Simulation summary

We ran DFT (r2SCAN) on monoclinic Sc6SnGe2Se3 (#12) and found that its average partial charge on scandium by Bader partitioning is 1.60 e, its average partial charge on tin by Bader partitioning is -1.59 e, its average partial charge on germanium by Bader partitioning is -1.88 e and its average partial charge on selenium by Bader partitioning is -1.42 e.
When triclinic NH4HPO3F (#2) is calculated with r2SCAN+rVV10, the average partial charge on nitrogen by Bader partitioning is -1.19 e, the average partial charge on hydrogen by Bader partitioning is 0.54 e, the average partial charge on phosphorus by Bader partitioning is 3.88 e, the average partial charge on oxygen by Bader partitioning is -1.52 e and the average partial charge on fluorine by Bader partitioning is -0.85 e.
We ran r2SCAN+rVV10 on monoclinic Rb3U2ZrSe6 (rubidium uranium zirconium selenide) (#12) and found that its average partial charge on rubidium by Bader partitioning is 0.78 e, its average partial charge on uranium by Bader partitioning is 1.81 e, its average partial charge on zirconium by Bader partitioning is 1.81 e and its average partial charge on selenium by Bader partitioning is -1.29 e.
When monoclinic Mg8IrAu2 intermetallic (#12) is calculated with DFT (r2SCAN), the average partial charge on magnesium by Bader partitioning is 1.49 e, the average partial charge on iridium by Bader partitioning is -5.05 e and the average partial charge on gold by Bader partitioning is -3.42 e.
When monoclinic CaAu3Ga2 intermetallic (#12) is calculated with DFT (r2SCAN), the average partial charge on calcium by Bader partitioning is 1.47 e, the average partial charge on gold by Bader partitioning is -0.78 e and the average partial charge on gallium by Bader partitioning is 0.43 e.
We ran DFT (r2SCAN) on forsterite (Mg2SiO4) (Pnma) and found that its average partial charge on magnesium by Bader partitioning is 1.77 e, its average partial charge on silicon by Bader partitioning is 3.30 e and its average partial charge on oxygen by Bader partitioning is -1.71 e.
When tetragonal CeAg2Ge2 (cerium silver germanide) (#139) is calculated with DFT (r2SCAN), the average partial charge on cerium by Bader partitioning is 1.54 e, the average partial charge on silver by Bader partitioning is -0.24 e and the average partial charge on germanium by Bader partitioning is -0.53 e.
We ran DFT (r2SCAN) on hexagonal SrIr6Si4 (strontium iridium silicide) (#187) and found that its average partial charge on strontium by Bader partitioning is 1.36 e, its average partial charge on iridium by Bader partitioning is -0.97 e and its average partial charge on silicon by Bader partitioning is 1.11 e.
When tetragonal Y4SbSe3 (#139) is calculated with r2SCAN+rVV10, the average partial charge on yttrium by Bader partitioning is 1.70 e, the average partial charge on antimony by Bader partitioning is -1.94 e and the average partial charge on selenium by Bader partitioning is -1.63 e.
When tetragonal LaCrFeP2 (lanthanum chromium iron phosphide) (#119) is calculated with DFT (r2SCAN), the average partial charge on lanthanum by Bader partitioning is 1.51 e, the average partial charge on chromium by Bader partitioning is 0.83 e, the average partial charge on iron by Bader partitioning is 0.27 e and the average partial charge on phosphorus by Bader partitioning is -1.30 e.
We ran DFT (r2SCAN) on cubic ZnSnF6 (zinc tin fluoride) (#225) and found that its average partial charge on zinc by Bader partitioning is 1.60 e, its average partial charge on tin by Bader partitioning is 2.89 e and its average partial charge on fluorine by Bader partitioning is -0.75 e.
When triclinic C17H12Cl4N2O4 (#2) is calculated with r2SCAN+rVV10, the average partial charge on carbon by Bader partitioning is 0.28 e, the average partial charge on hydrogen by Bader partitioning is 0.24 e, the average partial charge on oxygen by Bader partitioning is -1.25 e, the average partial charge on nitrogen by Bader partitioning is -0.86 e and the average partial charge on chlorine by Bader partitioning is -0.24 e.